First-principles data

At the vdW-DF-cx level, TiNbSb in P4/nmm (remark: without LO-TO splitting) shows a highest optical phonon frequency at Γ of 276 cm⁻¹.
According to DFT-HSE06, GdPd2Ga3 in P6/mmm (remark: without LO-TO splitting) has a highest optical phonon frequency at Γ of 266 cm⁻¹.
At the PET-MAD-S 1.6 (machine-learned potential) level, GaAlPSb in P3m1 (applied [0001]–[11-20] shear of +3.38%) (remark: without LO-TO splitting) shows a highest optical phonon frequency at Γ of 414 cm⁻¹.
According to PET-OMat-S (machine-learned potential), Zr4Co5Ag3Sn4 in P-43m (remark: without LO-TO splitting) has a highest optical phonon frequency at Γ of 212 cm⁻¹.
According to DFT-HSE06, SrZn4Ge3 in P4/mmm (remark: without LO-TO splitting) has a highest optical phonon frequency at Γ of 239 cm⁻¹.
At the PET-MAD-S 1.6 (machine-learned potential) level, Ta5Au in C2/m (remark: without LO-TO splitting) shows a highest optical phonon frequency at Γ of 177 cm⁻¹.
According to DFT-PBEsol, La2Ru3CoIn4 in P-4m2 (remark: without LO-TO splitting) has a highest optical phonon frequency at Γ of 258 cm⁻¹.
At the PET-MAD-S 1.6 (machine-learned potential) level, RaSb2O6 in P-31m (remark: without LO-TO splitting) shows a highest optical phonon frequency at Γ of 633 cm⁻¹.
At the DFT-PBEsol level, La3Au2Sn4 in C2/m (remark: without LO-TO splitting) shows a highest optical phonon frequency at Γ of 183 cm⁻¹.
According to PET-OMAD-S (machine-learned potential), Sn4Hg3PbSe2Te6 in Pm (remark: without LO-TO splitting) has a highest optical phonon frequency at Γ of 137 cm⁻¹.
According to EAM (force field), Co2PdCu2 in C2/m (remark: without LO-TO splitting) has a highest optical phonon frequency at Γ of 270 cm⁻¹.
According to DFT (LDA), TlAuCdS2 in P2/c (remark: without LO-TO splitting) has a highest optical phonon frequency at Γ of 336 cm⁻¹.